At the HSE level, B$_{2}$NP (Pmn2$_{1}$) shows a calculated band gap of 1.22 eV. According to HSE, Lu$_{3}$GaN (Pm$\bar{3}$m) (in the unit cell of Sc$_{3}$GaN) has a calculated band gap of 0.00 eV. At the GGA-PBEsol level, CdNi$_{2}$Ga (P4/mmm) (in the unit cell of MgNi$_{2}$Ga) shows a calculated band gap of 0.00 eV. At the HISS level, CaRu2P2 (I4/mmm) shows a calculated band gap of 0.00 eV. According to r²SCAN+D4, In5Al2P4As3 (R3m) (+2.4% biaxial strain in the (0001) plane) has a calculated band gap of 0.93 eV. According to HISS, Ga$_{3}$Al$_{2}$N$_{4}$P (Cm) (biaxially strained by -2% in the (010) plane) has a calculated band gap of 2.26 eV. According to r²SCAN, La$_{2}$Al$_{2}$S (R$\bar{3}$m) has a calculated band gap of 0.00 eV. According to AM05+SOC, TaTiB$_{4}$ (Pmmm) (1/1 SL) has a calculated band gap of 0.00 eV. According to HSE, wurtzite silicon carbide (-4.5% strain along the [0001] axis, no transverse cell relaxation) has a calculated band gap of 3.22 eV. When unstrained SiC (2H, P63mc) is measured, the band gap is 3.3 eV (indirect). According to evGW0@r²SCAN, Na$_{2}$SrSbF (P4/mmm) (in the unit cell of Na$_{2}$SrBiF) has a calculated band gap of 2.14 eV. At the r²SCAN level, ordered Sc$_{0.5}$In$_{0.25}$Al$_{0.25}$N (P2/m) shows a calculated band gap of 1.80 eV. According to HSE, BaNiZnF$_{6}$ (P312) (remark: doubtful: two programs disagree under PBEsol) has a calculated band gap of 6.24 eV. According to r²SCAN+SOC, Ti$_{3}$NbCN$_{3}$ (P4/mmm) has a calculated band gap of 0.00 eV. At the r²SCAN level, ordered Ge$_{0.5}$Si$_{0.5}$O$_{2}$ (Cmmm) (at 3 gigapascals) shows a calculated band gap of 4.12 eV. At the B1WC level, MgAg$_{2}$SiTe$_{4}$ (I$\bar{4}$2m) ((100) in-plane biaxial strain of -3%, no out-of-plane cell relaxation) shows a calculated band gap of 1.53 eV. At the GGA-PBEsol level, ordered Fe$_{2}$Sb$_{0.25}$As$_{0.5}$P$_{0.25}$ (Imm2) shows a calculated band gap of 0.00 eV. According to HSE06+D3, GaCl$_{2}$I (P$\bar{1}$) (at 2 gigapascals) has a calculated band gap of 4.16 eV. According to RS-DDH, Ca$_{2}$CO$_{4}$ (Pnma) (in the unit cell of Ca$_{2}$SiO$_{4}$) has a calculated band gap of 6.46 eV. At the HSEsol level, BaSrTlTaO$_{6}$ (F$\bar{4}$3m) shows a calculated band gap of 4.44 eV. At the r²SCAN level, NbRu$_{5}$ (Cmmm) (in the unit cell of NbNi$_{5}$) shows a calculated band gap of 0.00 eV. According to PBEsol+D3, CaMgAu$_{2}$Si (I$\bar{4}$m2) (in the unit cell of CaMgAu$_{2}$Al) has a calculated band gap of 0.00 eV. At the DSH level, Rb2InBiI6 (R3) (at 4 GPa) shows a calculated band gap of 1.85 eV. According to HSE, ordered SrMg$_{0.5}$Zn$_{0.5}$ (P4/mmm) has a calculated band gap of 0.00 eV. At the HSE level, ordered K$_{0.5}$Rb$_{0.5}$AgO$_{2}$ (Amm2) shows a calculated band gap of 2.53 eV.